First-principles data

InAl2PAs2 in P3m1, neutral Al vacancy (site 3 of 4), 48-atom cell; rev-vdW-DF2 (remark: doubtful); total magnetic moment per cell 0.998 μ_B
PdLi2Br6 in P-31m, neutral Li interstitial (Li_i), periodic cell with 27 atoms; M05-2X; total magnetic moment per cell 1 μ_B; maximum local spin moment 0.160 μ_B